Computed values

## tetragonal Co₂FeNi (#99)
MEAM (force field) results
remark: without LO-TO splitting
highest zone-center phonon frequency: 277 cm-1

## WMo8 (I4/mmm)
PET-OMat-S (machine-learned potential) results
remark: without LO-TO splitting
highest zone-center phonon frequency: 255 cm-1

## trigonal Al₂Ni₂Se₅ (#164)
rVV10 results
remark: not the ground state; doubtful; without LO-TO splitting
highest zone-center phonon frequency: 428 cm-1

## PdNiCu2 (R-3m)
EAM (force field) results
remark: without LO-TO splitting
highest zone-center phonon frequency: 271 cm-1